First-principles data

| compound | space group | system | functional | remark | energy of formation [eV] |
|---|---|---|---|---|---|
| NiRu2Y3 | P4/mmm | neutral vacancy on the Y sublattice (14-fold site), 24-atom supercell, elemental reference states | HSE06 hybrid DFT | doubtful: it includes the strain energy of another functional's geometry | 5.7 |
| Na2CsH2F | Immm | neutral vacancy on the Na sublattice, 30-atom supercell, elemental reference states | BEEF-vdW | doubtful: it includes the strain energy of another functional's geometry | 2.8 |